DFT (r2SCAN) predicts that CuGaMg3Y3Zn (space group P-6, #174) has an electric field gradient V_zz at Y of -4.62 ×10²¹ V/m², an EFG asymmetry parameter η at the Y site of 0.91, an electric field gradient V_zz at Mg of 0.10 ×10²¹ V/m², an EFG asymmetry parameter η at the Mg site of 0.33, a magnitude of C_Q(Mg) of 0.457 MHz and a frequency of the uppermost Mg NQR line of 0.134 MHz.